DFT results

At the DFT (LDA) level, CuCo2Hf4 in R-3m shows a density of states N(E) averaged over approximately EF ± 0.2 eV of 1.032 states/eV per atom. At the DFT-PBEsol level, vanadium(III) fluoride in Pm-3m shows an elastic Debye temperature θD of 546.6 K. At the WC level, Zn4NbTi in F-43m shows a density of states N(E) averaged over approximately EF ± 0.2 eV of 1.123 states/eV per atom. According to DFT-r2SCAN, Ca6Eu in R-3 (+1.2% (0001) biaxial strain) (remark: doubtful: the average over energy may be far from the value at the Fermi level itself, and can even change the other way) has a density of states N(E) averaged over approximately EF ± 0.2 eV of 1.161 states/eV per atom.